Computed values

Q: What does optB88-vdW//rev-vdW-DF2 give for CH3NC(CH)N* → CH3NCCH* + N*, Al/Cu-terminated θ-CuAl2(101) (remark: the same calculation in rev-vdW-DF2 missed its lab check; the surface itself rearranges)?
A: The activation barrier from the adsorbed reactant is 1.10 eV.

Q: What does r2SCAN+rVV10//rev-vdW-DF2 give for the reaction cyclo[CCCH2CHCCCHCH]* → CCH2CHCCCHCHC* on Ir(100) (remark: the same calculation in rev-vdW-DF2 missed its lab check)?
A: The activation barrier from the adsorbed reactant is 1.35 eV.